Within optB88-vdW, Ta12SnAu3 (Fm-3) is found to have a density of states within about 0.4 eV of the Fermi level of 0.929 states/eV per atom.
Se substituting for Cu in Cu2CdSiS4 (Pmn21) (1 in 8) was studied in LDA (remark: doubtful: the moment doesn't fit the electron count, so bands are partly filled on this k-mesh), where its net spin moment of the cell equals 0.798 μB and its largest spin moment on one atom equals 0.124 μB.
Within r2SCAN+D3(BJ), the neutral Br self-interstitial in orthorhombic WCl3Br (Immm) (supercell of 30 atoms) is found to have a largest shift of a host atom of 2.564 Å.
Sc2Nb2Fe2SiGe3 (Cm) was studied in MACE-MPA-0 (machine-learned potential), where its formation energy equals -0.6 eV/atom.